[vdW-DF-cx] CaHN [Pnma, no. 62]: hole effective mass (harmonic mean over directions) = 0.601 m_e
[rev-vdW-DF2] V3PtS3Se5 [P3m1], on the lattice of Sn3PtS3Se5: magnetization M = 0.30 Bohr magnetons per atom
[PET-OMAD-S+D3(BJ) (machine-learned potential)] Ba2HfSe4 [I4/mmm, no. 139], (001) in-plane biaxial strain of +1% (remark: without LO-TO splitting): highest phonon wavenumber at q = 0 (without LO–TO splitting) = 244 cm⁻¹
[r2SCAN] Al5P2As2Sb [I-4m2, no. 119] (remark: without LO-TO splitting): highest phonon wavenumber at q = 0 (without LO–TO splitting) = 440 cm⁻¹
[PBEsol] Ga2AlAs3 [P3m1, no. 156], +3.6% biaxial strain parallel to (0001), zero out-of-plane strain: lowest zone-center optical phonon frequency (negative if imaginary) = 38.07 cm⁻¹
[WC] TaCuGe2 [P4/mmm, no. 123]: N(E) within ~0.2 eV of EF = 0.522 states/eV per atom, mean Fermi velocity ⟨vF⟩ = 5.713 10⁵ m/s
[r2SCAN] Co3Al2Ge2 [Immm], +1% biaxial strain in the (100) plane: maximum distance from Al to its first-shell neighbors = 3.018 Å, εzz (z normal to the (100) plane) = -0.694 %
[HSE06] Ca4La2AlInO2 [I4/mmm, no. 139]: computed energy gap = 0.00 eV
[PBEsol] Zn3STe2 [C222, no. 21]: me* = 0.07 m_e
[WC] HfCuGe [P63/mmc, no. 194]: N(E) within ~0.2 eV of EF = 0.366 states/eV per atom
[r2SCAN] MgCd2ZnS4 [R3m, no. 160]: ΔEf = -1.05 eV per atom
[HISS] Fe6SnGe [P4/mmm, no. 123], fixed Fe6GaGe cell: N(E) within ~0.2 eV of EF = 0.281 states/eV per atom, DOS spin polarization near EF = -27.36 %, largest atomic spin magnetic moment = 3.221 μB